Simulation summary

transition-state theory on PBEsol gives one Al adatom at the A step of Rh(111), the step with a square microfacet (remark: the same calculation in r2SCAN+rVV10 missed its lab check on barriers) a rate per path of hopping on the terrace (25 °C) of 2e+09 s⁻¹, a rate per path of hopping on the terrace (100 °C) of 9.1e+09 s⁻¹, a rate per path of hopping on the terrace (250 °C) of 5.2e+10 s⁻¹ and a rate per path of hopping on the terrace (400 °C) of 1.4e+11 s⁻¹.

transition-state theory on PBEsol predicts that one Nb adatom at the A step of Ru(0001), the step with a square microfacet (remark: the same calculation in r2SCAN+rVV10 missed its lab check on barriers) has a rate per path of hopping on the terrace (25 °C) of 27000 s⁻¹, a rate per path of hopping on the terrace (100 °C) of 1.1e+06 s⁻¹, a rate per path of hopping on the terrace (250 °C) of 7.5e+07 s⁻¹ and a rate per path of hopping on the terrace (400 °C) of 7.8e+08 s⁻¹.

transition-state theory on RPBE with r2SCAN+rVV10's prefactor gives a single Co adatom at a B step (with a triangular microfacet) of Ir(111) (remark: the same calculation in r2SCAN+rVV10 missed its lab check on barriers) a rate per path of hopping on the terrace (25 °C) of 1.9e+08 s⁻¹, a rate per path of hopping on the terrace (100 °C) of 1.2e+09 s⁻¹, a rate per path of hopping on the terrace (250 °C) of 1e+10 s⁻¹ and a rate per path of hopping on the terrace (400 °C) of 3.5e+10 s⁻¹.

transition-state theory on RPBE gives one Ir adatom at the A step of Ni(111), the step with a square microfacet (remark: the same calculation in r2SCAN+rVV10 missed its lab check on barriers; only a scale, as the barrier is under 3 kT) a rate per path of hopping on the terrace (25 °C) of 3.9e+11 s⁻¹, a rate per path of hopping on the terrace (100 °C) of 5.3e+11 s⁻¹, a rate per path of hopping on the terrace (250 °C) of 7.7e+11 s⁻¹ and a rate per path of hopping on the terrace (400 °C) of 9.4e+11 s⁻¹.

transition-state theory on r2SCAN+rVV10 gives one Hf adatom at the A step of Cu(111), the step with a square microfacet (remark: this method missed its lab check on barriers; the adatom is metastable, as it's lower once it enters or rearranges the surface; only a scale, as the barrier is under 3 kT) a rate per path of hopping on the terrace (25 °C) of 1.5e+11 s⁻¹, a rate per path of hopping on the terrace (100 °C) of 2.3e+11 s⁻¹, a rate per path of hopping on the terrace (250 °C) of 3.9e+11 s⁻¹ and a rate per path of hopping on the terrace (400 °C) of 5.2e+11 s⁻¹.

transition-state theory on r2SCAN+rVV10 predicts that a single Ti adatom at a close-packed step on vicinal Pt(100) (remark: this method missed its lab check on barriers; the adatom is metastable, as it's lower once it enters or rearranges the surface; the program warned about an electronic state) has a rate per path of hopping on the terrace (25 °C) of 4e-12 s⁻¹, a rate per path of hopping on the terrace (100 °C) of 2.7e-07 s⁻¹, a rate per path of hopping on the terrace (250 °C) of 0.084 s⁻¹ and a rate per path of hopping on the terrace (400 °C) of 94 s⁻¹.

transition-state theory on PBEsol with r2SCAN+rVV10's prefactor predicts that a lone Sb adatom on stepped Au(111) at the B step (triangular microfacet) (remark: the same calculation in r2SCAN+rVV10 missed its lab check on barriers; only a scale, as the barrier is under 3 kT) has a rate per path of hopping on the terrace (400 °C) of 2.3e+11 s⁻¹.

transition-state theory on r2SCAN+rVV10 predicts that a single Mo adatom at a close-packed step on vicinal Ag(100) (remark: this method missed its lab check on barriers; the adatom is metastable, as it's lower once it enters or rearranges the surface) has a rate per path of hopping on the terrace (25 °C) of 70000 s⁻¹, a rate per path of hopping on the terrace (100 °C) of 2.3e+06 s⁻¹, a rate per path of hopping on the terrace (250 °C) of 1.3e+08 s⁻¹ and a rate per path of hopping on the terrace (400 °C) of 1.2e+09 s⁻¹.

transition-state theory on PBEsol gives one Au adatom at the A step of Pd(111), the step with a square microfacet (remark: the same calculation in r2SCAN+rVV10 missed its lab check on barriers; only a scale, as the barrier is under 3 kT) a rate per path of hopping on the terrace (250 °C) of 7.6e+10 s⁻¹ and a rate per path of hopping on the terrace (400 °C) of 1.4e+11 s⁻¹.